Q: What does PBEsol give for rhombohedral ordered NaTa$_{0.5}$Nb$_{0.5}$O$_3$ (R3)?
A: The cell volume per atom is 11.9 Å³ per atom.

Q: What does LDA give for cubic Bi (Fm$\bar{3}$m)?
A: The mean carrier speed at the Fermi energy is 13.07 10⁵ m/s.

Q: What does PBE+U give for ZnMn2O4 (I41/amd) (remark: not the ground state)?
A: The maximum site-projected spin moment is 3.785 μB.

Q: What does PET-MAD-S 1.6 (machine-learned potential) give for rhombohedral Na$_2$H$_3$ (R$\bar{3}$c)?
A: The cell volume per atom is 13.0 Å³ per atom.

Q: What does PET-OMat-S (machine-learned potential) give for orthorhombic Fe$_2$Co$_3$Pt (Cmmm) ((001)-plane biaxial strain: -2%)?
A: The cell volume per atom is 12.2 Å³ per atom.

Q: What does r²SCAN give for orthorhombic ScTaZnAs (Pmmn)?
A: The formation energy from the elements is -0.41 eV/atom.

Q: What does r²SCAN give for In2LiGe (F-43m)?
A: The cell volume per atom is 22.0 Å³ per atom.

Task: estimate the r²SCAN result for hexagonal WReS$_2$Se$_2$ (P$\bar{6}$m2) (remark: doubtful: it includes the strain energy of another functional's geometry).
Answer: formation energy from the elements -0.46 eV/atom